Computed values

wurtz-kesterite Ag2FeSiS4, ↑↑↓↓; DFT (PBEsol); magnetic moment 0.00 μB/atom
BaCaV2O7 (space group C2); r²SCAN+D3(BJ)-ATM; volume 16.1 Å³/atom
alpha-Li3Sb, +3.6% biaxial strain parallel to (0001), zero out-of-plane strain; PET-MAD-S 1.6 (machine-learned potential); energy relative to the unstrained cell 12.95 meV/atom; mean in-plane stress, positive in tension 2.698 GPa
Ba4PbSeI2 (space group P2/m, monoclinic); rSCAN (remark: doubtful: it includes the strain energy of another functional's geometry); formation energy -1.69 eV/atom